{"compound": "(0001) face of low quartz (SiO2), initially adsorbate-free and closed by Si–O–Si linkages, with HF adsorbed to an areal density of 2.8 nm⁻²", "system": "1.44 nm² cell", "method": "HSE06//r2SCAN+rVV10", "remark": "a rebuilt layer, which a real surface needn't reach", "shift of the vacuum level from the unmodified surface (against the potential deep in the slab) [eV]": 0.13}
{"compound": "the reactant complex of the gas-phase reaction Si(CH3)3(OCH3) + Si(O)(OSiH3)2 → Si(CH3)3(OSi(OCH3)(OSiH3)2)", "system": "singlet; second reactant: a molecular model of a silanone, which is an Si=O; surface modeled: silica", "method": "PBE0-D3(BJ)//ωB97X-D3(BJ)", "remark": "not checked against measurements", "enthalpy at 298 K relative to the separated reactants [kJ/mol]": -140.6}
{"compound": "amorphous In-Ga-Zn oxide (In:Ga:Zn = 5:1:3)", "system": "O atom (bonded to 2 In, 1 Ga and 1 Zn; 2.71 Å from the defect) at an O vacancy holding two H (charge 0; as two H on metals; the missing O was bonded to 2 In and 1 Zn; nearest metals In at 2.1 Å, In at 2.1 Å, Zn at 2.2 Å, In at 3.2 Å and Zn at 3.2 Å)", "method": "r²SCAN", "remark": "not checked against measurements; a learned potential made the glass; with the core hole its sign may differ", "initial-state O 1s binding-energy shift (relative to its element's mean in the defect-free film) [eV]": 0.66, "initial-state O 1s binding-energy shift (relative to the same atom without the defect) [eV]": -0.52}
{"compound": "amorphous InGaZnO_x (In/Ga/Zn molar ratio 2/1/1)", "system": "In atom (neighbours O at 2.13, 2.16, 2.17, 2.17 and 2.26 Å; nearest metal Zn at 2.91 Å; 2.03 Å from the defect) at an O vacancy (charge +1; the missing O was bonded to 1 In and 2 Ga; nearest metals Ga at 1.8 Å, In at 2.0 Å, Ga at 2.2 Å, Zn at 3.4 Å and In at 3.6 Å)", "method": "LAK on r2SCAN geometries", "remark": "not checked against measurements; a learned potential made the glass; the isotropic part lacks core polarization; this form is never the stable one in HSE06", "isotropic ¹¹⁵In hyperfine coupling [MHz]": 688, "principal ¹¹⁵In hyperfine value (smallest in size) [MHz]": 648, "principal ¹¹⁵In hyperfine value (middle in size) [MHz]": 654, "principal ¹¹⁵In hyperfine value (largest in size) [MHz]": 763}
{"compound": "gas-phase dissociative ionization e⁻ + Ta(NtBu)(OH) → Ta(NtBu) + OH⁺ + 2 e⁻", "method": "ωB97M-V//ωB97X-D3(BJ)", "remark": "not checked against measurements; spin-contaminated", "thermochemical threshold energy at 0 K [eV]": 18.10}
{"compound": "amorphous HfO2 with 6.7 OH per nm²", "system": "reaction [C4H9S]* + MoCl5 → Cl* + [C4H9S]MoCl4 at a full inhibitor layer of butanethiol (bound by BuSH + OH* → C4H9S* + H2O; 3.3 per nm²), 1.19 nm² cell", "method": "HSE06-D3(BJ)//r2SCAN+rVV10", "remark": "not checked against measurements; one patch of a glass that a learned potential made; the separated products may be too high", "reaction energy (from the separated reactants to the separated products) [eV]": -0.73}
{"compound": "third transition state in the aqueous cleavage of the Si-Si bond of SiH(SiH3)(OH)-SiH3 (a cluster model of silicon) by HF2⁻", "system": "3 further explicit waters, etchant at 1 mol/L, associative path; at this point: 2 H transfers", "method": "B3LYP-D4/C-PCM", "Si-Si distance (bond to the leaving group) [Å]": 3.986, "magnitude of the imaginary frequency [cm-1]": 374}
{"compound": "the reaction CH3* → CH2* + H* on Al-terminated θ-CuAl2(001) precovered with 8.2 CH3 per nm²", "system": "1.46 nm² cell", "method": "rev-vdW-DF2", "remark": "this method missed its lab check on clean surfaces' barriers; the surface itself rearranges; the layer rearranges into a higher form than its reference, and a lower one may exist", "activation barrier from the adsorbed reactant [eV]": 1.71, "reverse activation barrier from the separately adsorbed products [eV]": 1.54, "energy of the transition state less that on the clean surface, both relative to the gas [eV]": 1.23}
{"compound": "clean Mo(110) vs. amorphous SiO2 with 4.1 OH/nm²", "system": "initial uptake of Mo(CO)6 after the inhibitor hexafluoroacetylacetone (enol) (100 Pa; a layer with a one-molecule gap in each cell wherever it stays), precursor at 10 Pa", "method": "transition-state theory on optB88-vdW//r2SCAN+rVV10 (no better than guessing on published processes)", "remark": "r2SCAN+rVV10 missed its lab check on sticking probabilities; first steps on ideal surfaces, not a film's selectivity; one patch of a glass that a learned potential made; the slab has a lower form; this approach missed its lab check on selectivity; uptake on Mo(110) is rough", "log10 of the uptake rate on Mo(110) over that on SiO2 (150 °C)": 6.9, "log10 of the uptake rate on Mo(110) over that on SiO2 (250 °C)": 5.7, "log10 of the uptake rate on Mo(110) over that on SiO2 (350 °C)": 4.6}
{"compound": "gas-phase DEA reaction SiClBr2I + e⁻ → SiBr2I + Cl⁻", "method": "r2SCAN-D4//ωB97X-D3(BJ)", "remark": "not checked against measurements", "thermochemical threshold energy at 0 K [eV]": 0.71}
{"compound": "atomic N adsorbate on the Si-terminated HfSi(210) slab (bulk lattice parameters b < c < a)", "method": "rev-vdW-DF2", "shortest bond from adsorbate N to surface Si [Å]": 1.77, "shortest bond from adsorbate N to surface Hf [Å]": 2.06}
{"compound": "GaN", "space_group": "P63mc", "system": "ordered alloy with Be on 1 of 8 Ga sites, wurtzite structure, neutral Ga7BeN8 cell of symmetry P3m1, in tension along [0001], other stresses relaxed", "method": "r²SCAN", "remark": "not checked against measurements; earlier instabilities weren't tested", "ideal tensile strength (first peak of the true stress) [GPa]": 26.0, "engineering tensile strain at the peak stress [%]": 9.4, "change in the ideal tensile strength from the pure host's [%]": -24.7}